We ran rev-vdW-DF2 on the surface step acac* → CH3C(O)CHC(CH2)O* + H* on the Al-terminated NiAl(100) surface (acac: acetylacetonate) (remark: not checked against measurements) and found that its reaction energy (each species adsorbed separately) is -0.83 eV.
We ran RPBE//rev-vdW-DF2 on the Al(CH3CH(CH2)CH3)2Br* → Al(CH3CH(CH2)CH3)2* + Br* step on Al-terminated ZrAl3(110) in the D0₂₃ (tI16) structure (remark: this method puts whole depositions too far uphill) and found that its reaction energy (each species adsorbed separately) is -0.28 eV.
We ran rev-vdW-DF2 on the dissociation of surface-bound SiCl3N(C(CH3)(NCH3))(CH3) into surface-bound SiCl2N(C(CH3)(NCH3))(CH3) and Cl on Ni/Si-terminated NiSi(010) (axes b < a < c) (remark: not checked against measurements; a lower, chelated state may have been missed) and found that its reaction energy (each species adsorbed separately) is -1.20 eV.
We ran r²SCAN+rVV10 on the reaction Si-O + H2S → Si-SH + H-O of one molecule with one Si-O bond in non-crystalline HfSiO4 (at one 1.6 Å bond picked for a low transition state, with the attacked Si bonded to 4 O, and the leaving O to 2 Si at an angle of 130° to the bond) (remark: this method missed its lab check on reaction energies; a learned potential made the glass; the search is unsure in glasses with a metal; the molecule splits at another bond first; the attacked bond doesn't fully break) and found that its reaction energy (from the free gas and the empty glass, negative if favourable) is -0.25 eV.